Computed values

When a neutral Cr vacancy defect in hexagonal TaMo$_{2}$CrN$_{4}$ in #187 (32-atom supercell, elemental reference states) is calculated with PBEsol, the E$_{form}$ is 2.06 eV.
When hexagonal ordered W$_{0.25}$Mo$_{0.75}$N in #187 is calculated with rSCAN, the electronic DOS in a window of about ±0.4 eV centered on the Fermi energy is 0.387 states/eV per atom.
We ran SevenNet-0 (machine-learned potential) on the (11-20) face of rhombohedral LiAlS$_{2}$ in #160 (9.4 Å thick film) and found that its surface energy γ is 0.33 J/m2.
When orthorhombic ordered Hf$_{0.5}$Zr$_{0.5}$Al$_{3}$ in #63 is calculated with r2SCAN, the formation enthalpy is -0.48 eV atom⁻¹.
We ran PBEsol on a neutral K vacancy defect in α-KHF$_{2}$ in #140 (32-atom simulation cell) and found that its M$_{tot}$ per cell is 1 μ_B and its maximum spin magnetic moment on a single atom is 0.042 μ_B.
We ran PBE on S incorporated on the N sublattice in rhombohedral Ti$_{2}$CN in #166 (1-in-7 replacement) and found that its electronic DOS in a window of about ±0.4 eV centered on the Fermi energy is 0.333 states/eV per atom.
We ran PBE+D3(BJ) on K4AgAuP2 in C2/m and found that its effective mass of electrons is 0.30 m₀.
When the (10-10) face of trigonal Na$_{2}$LiF$_{3}$ in #164 (8.2 Å thick film) is calculated with HSE06@PBE, the E$_{vac}$ − E$_{VBM}$ is 8.66 eV.